r2SCAN predicts that LiAt (Fm-3m) has a compression modulus of 19 GPa.
r2SCAN gives YNbF6 (P-1) a computed band gap of 0.7 eV.